Formula; Space group; System; Method; Remark; Result; experiment
Rb2LiScH6; Fm-3m; -; PBEsol; -; "G_Hill 16.58 GPa; E_Hill 40.42 GPa; Poisson's ratio from the Hill-averaged bulk and shear moduli 0.219; longitudinal wave speed c_L in a polycrystal 4.213 km/s; transverse elastic wave velocity in the polycrystal 2.526 km/s"; -
Zr2NbB6; R-3m; -; r2SCAN; -; ΔE_f -1.0 eV per atom; -
Au2AgSn; P4/mmm; -; HSE06; -; theoretical VBM–CBM gap 0.0 eV; -
RbLi2LaCl6; R-3; -; HSE06; doubtful: it includes the strain energy of another functional's geometry; ΔE_f -2.2 eV per atom; -
Rb3CoH6; Fm-3m; -; N12; -; theoretical lowest direct band-gap energy E_dir 2.067 eV; -
Ti2CrPt; Ama2; -; r2SCAN; "not the ground state; doubtful"; net magnetic moment μ 0.3 μB/atom; -
Rb2K2AgAuSb2; Pm; -; TASK; -; theoretical lowest direct band-gap energy E_dir 2.114 eV; -
ferroelectric lithium tantalate; -; +1% [1-100] uniaxial strain; HSE06; -; theoretical VBM–CBM gap 5.3 eV; unstrained LiTaO3 (R3c): band gap = 4.6 eV